{"compound": "CaHfZr2N4", "space_group": "Imma", "method": "DFT (r2SCAN)", "Hf NQCC (absolute value) [MHz]": 267, "max. NQR freq. (Hf) [MHz]": 57.2}
{"compound": "Y4GeSiS2", "space_group": "No. 119", "method": "DFT (r2SCAN)", "theoretical E_gap [eV]": 0.00}
{"compound": "PuMgBe2H8", "space_group": "No. 147", "method": "DFT (r2SCAN)", "Pu 6d contribution to N(EF) in states per eV per Pu atom": 0.21, "Pu 5f contribution to N(EF) in states per eV per Pu atom": 0.26, "H 1s contribution to N(EF) in states per eV per H atom": 0.004}
{"compound": "Y2VPt3Si4", "space_group": "No. 115", "method": "DFT (r2SCAN)", "Y 4d contribution to N(EF) in states per eV per Y atom": 0.30, "V 3d contribution to N(EF) in states per eV per V atom": 0.59, "Pt 5d contribution to N(EF) in states per eV per Pt atom": 0.087, "Si 3p contribution to N(EF) in states per eV per Si atom": 0.13}
{"compound": "Y3Pd4Zn2", "space_group": "No. 12", "method": "DFT (r2SCAN)", "unscreened Drude plasma energy [eV]": 3.96, "unscreened plasma energy (minimum over polarisation directions) [eV]": 3.32, "lowest bulk plasmon energy [eV]": 11.63, "plasmonic quality factor −ε1/ε2 at 633 nm": 0.53, "total solar absorptance of an opaque surface [%]": 38, "T_vis of a 10 nm film [%]": 37}
{"compound": "Hf3ZrN", "space_group": "Cm", "method": "DFT (r2SCAN)", "average volume per atom [Å³/atom]": 18.8}
{"compound": "CaPd5Sb2", "space_group": "Immm", "method": "DFT (r2SCAN)", "number of electrons in occupied 4d states per Pd atom": 9.4, "occupied Pd 4d band center relative to the Fermi level [eV]": -3.00, "number of electrons in occupied 5s states per Sb atom": 1.6, "occupied Sb 5s band center relative to the Fermi level [eV]": -10.21, "number of electrons in occupied 5p states per Sb atom": 3.5, "occupied Sb 5p band center relative to the Fermi level [eV]": -4.05}
{"compound": "Sr8Ca2Mg", "space_group": "No. 12", "method": "DFT (r2SCAN)", "theoretical E_gap [eV]": 0.00}